BLYP predicts that NaLu2NbO6 (space group R3) (remark: doubtful) has an effective mass of electrons of 3.12 m0.
BLYP gives PbSn4Te5 (space group R-3m) (remark: doubtful) a directional harmonic mean hole mass ⟨1/mh*⟩⁻¹ of 0.089 m0.